Calculated properties

Calculations on the gas-phase dissociation TiCp2Cl⁻ → TiCpCl⁻ + Cp with ωB97M-V//ωB97X-D3(BJ) (remark: not checked against measurements; a ground state's spin is unsure) yield a dissociation energy at 0 K of 3.94 eV.
Calculations on bulk o-Hf<sub>0.5</sub>Zr<sub>0.5</sub>O<sub>2</sub> (space group Pca2_1) (ordered alloy, at -2% biaxial strain in its (111) plane) with PBEsol on r2SCAN+rVV10 geometries (remark: not checked against measurements) yield a calculated band-gap energy of 4.05 eV.
With r2SCAN, we obtain for wurtzite-type AlN containing Zr at 6.25% of cation sites and charge-balancing cation vacancies at 2.08% of cation sites ((0001) thin film under 0% biaxial strain, one quasirandom Al<sub>44</sub>Zr<sub>3</sub>N<sub>48</sub> supercell, monodomain state) (remark: not checked against measurements) an elastic stiffness coefficient c11 (Voigt notation) of 368 GPa, an elastic stiffness coefficient c12 (Voigt notation) of 141 GPa, an elastic stiffness coefficient c13 (Voigt notation) of 109 GPa, an elastic stiffness coefficient c33 (Voigt notation) of 318 GPa and an elastic stiffness coefficient c44 (Voigt notation) of 114 GPa.
With LDA, we obtain for polar orthorhombic (Pca21) ZrO2 with In on 3.12% of the cation sites and Nb on 3.12% of the cation sites (stress-free, one quasi-random Zr30InNbO64 cell) (remark: not checked against measurements) a Hill average of the bulk modulus, K<sub>H</sub> of 221 GPa and a Hill-averaged shear modulus of 108 GPa.